Calculated properties

We ran rev-vdW-DF2 on MoH (space group P42/mmc, tetragonal) and found that its volume per atom is 9.5 Å^3/atom.
We ran DFT (LDA) on LiSi2N3 (space group Cmc21, orthorhombic) and found that its electron effective mass m* is 0.71 m_e.
We ran rev-vdW-DF2 on InLiO (space group Pma2) and found that its volume per atom is 15.8 Å^3/atom.
We ran WC on HgSnSe2 (space group R-3m, rhombohedral) and found that its density of electronic states g(E) within roughly 0.2 eV on either side of the Fermi level is 0.409 states/eV per atom and its mean magnitude of the group velocity on the Fermi surface is 6.632 10⁵ m/s.
When a sheet of WMoO6 (+2.4% biaxial strain in its plane) is calculated with DFT-PBEsol (remark: doubtful), the electron affinity χ is 6.61 eV.
We ran PBE+D3(BJ) on KPb2 (space group Fd-3m, cubic) and found that its E_f is -0.16 eV per atom.
When PaIr3 (space group Pm-3m, cubic) (biaxial ε∥ = +2.4%, (001) plane) is calculated with PET-MAD-S 1.6 (machine-learned potential), the min. optical phonon freq. at Γ (imag. as negative) is 87.65 1/cm.
When GaAl7P8 (space group R3m) (+2% biaxial strain in the (11-20) plane) is calculated with DFT-PBEsol (remark: doubtful), the electron effective mass m* is 0.34 m_e.